DFT results

Formula  Space group  System  Functional  Result  measured
L12 MnPt3  Pm-3m  -  HSE06  DOS within ~0.4 eV of E$_F$ 0.500 states/eV per atom; spin polarization P close to the Fermi level 14.63 %; largest single-site spin moment (m$_{max}$) 4.299 Bohr magnetons  ordered moment = 3.6 μB (Cu3Au type, for Mn, 77 K, atomically ordered)
NiSi2  Fm-3m  Pb substituting for Ni, 1 in 16  r2SCAN+rVV10  DOS within ~0.4 eV of E$_F$ 0.329 states/eV per atom  -